Computed values

According to SCAN+rVV10, GeMg2O6Sn (#12) has a volume of 10 Å³/atom.

At the r²SCAN+rVV10 level, Al5NP4 (Imm2) shows a hole mass (harmonic mean over directions) of 0.435 m_e.

According to r2SCAN, L12 ZrPt3 (Pm-3m) has a phonon-limited resistivity at 300 K of 11 μΩ cm.

At the r2SCAN level, MoSi4W (#129) shows a phonon-limited resistivity at 300 K of 14 μΩ cm.

At the MACE-MPA-0 (machine-learned potential) level, BIn2OZr4 (#164) shows a bulk modulus of 118 GPa.

According to r²SCAN+SOC, MgPt2Ti (#123) has a density of states within about 0.2 eV of the Fermi level of 0.392 states/eV per atom, a largest spin moment on one atom of 0.504 μB and a largest orbital moment on one atom, in size of 0.011 μB.

According to PBEsol, CdK2Se4Si (#121) has a bulk modulus of 24 GPa.

At the LDA level, HfS4Ti (#74) shows a volume of 20 Å³/atom.